Within rev-vdW-DF2//r2SCAN+rVV10, the removal of one surface atom as GeCl(g) on Cl-terminated Si0.5Ge0.5(100)-(2×1) (one Cl per dimer atom) after adsorption of 19.6 O atoms/nm² (in-plane supercell area: 1.23 nm2) (remark: not checked against measurements; a rebuilt layer, which a real surface needn't reach; an upper bound; one random arrangement of the alloy) is found to have a lowest-energy removal cost among the sites examined, any ligands taken off the surface of 5.06 eV.

Within rev-vdW-DF2//r2SCAN+rVV10, the removal of one surface atom as SiCl2(g) on initially bare Si(100), with buckled dimers (p(2×2)), after adsorbing 3.4 Cl per nm² (1.18 nm² cell) (remark: not checked against measurements; an upper bound) is found to have a lowest-energy removal cost among the sites examined, any ligands taken off the surface of 4.67 eV.

Within rev-vdW-DF2//r2SCAN+rVV10, the removal of one surface atom as Ru(g) on O-adsorbed Ru(0001) (θ = 15.9 O/nm², initially adsorbate-free surface) (in-plane supercell area: 0.76 nm2) (remark: not checked against measurements; an upper bound) is found to have a lowest-energy removal cost among the sites examined, any ligands taken off the surface of 8.79 eV.

Within HSE06//r2SCAN+rVV10, the removal of one surface atom as AlCl3(g) on initially bare AlN(10-10), after replacing 2.2 N per nm² by 3 Cl each (0.93 nm² cell) (remark: not checked against measurements; an upper bound) is found to have a lowest-energy removal cost among the sites examined, any ligands taken off the surface of 4.91 eV.